{"compound": "gaseous NsBu2", "system": "name: di-sec-butylaminyl radical", "method": "ωB97X-D3(BJ)", "minimum Hirshfeld charge on a single CH₃ group [e]": 0.00, "most positive CH₃ group charge (Hirshfeld) [e]": 0.02, "q_Hirshfeld per CH₂ group [e]": 0.01, "q_Hirshfeld per CH group [e]": 0.03, "Hirshfeld partial charge on nitrogen [e]": -0.13, "lowest CH₃ group spin population (Hirshfeld)": 0.01}
{"compound": "gaseous iPrOH", "system": "name: isopropanol", "method": "ωB97X-D3(BJ)", "minimum Hirshfeld charge on a single CH₃ group [e]": 0.01, "most positive CH₃ group charge (Hirshfeld) [e]": 0.02, "Hirshfeld charge summed over the atoms of the CH moiety [e]": 0.04, "Hirshfeld charge summed over the atoms of the OH moiety [e]": -0.07}
{"compound": "gaseous HtBu-amd", "system": "name: N,N'-di-tert-butylacetamidine", "method": "ωB97X-D3(BJ)", "minimum Hirshfeld charge on a single CH₃ group [e]": 0.00, "most positive CH₃ group charge (Hirshfeld) [e]": 0.05, "lowest Hirshfeld charge q(C) among C atoms with no bonded H neighbors [e]": 0.03, "maximum Hirshfeld charge q of an individual C atom lacking a bond to H [e]": 0.11, "charge from Hirshfeld population analysis on the N atom with no H attached [e]": -0.22, "Hirshfeld charge summed over the atoms of the NH moiety [e]": -0.02}